formula & method & minimum Grüneisen parameter of zone-center modes above 50 cm⁻¹ & Grüneisen constant of the highest-wavenumber vibration at the Brillouin zone centre & pressure coefficient dν/dP of the highest optical mode at Γ [cm⁻¹ per GPa] & highest Γ-point phonon frequency without LO–TO splitting [cm⁻¹] & pressure coefficient of the highest-frequency Raman-active mode [cm⁻¹ per GPa] & B (hydrostatic compression) [GPa] \\
\hline
ilmenite-type cadmium metagermanate & r²SCAN & 0.84 & 1.16 & 4.74 & 704 & 4.74 & 173 \\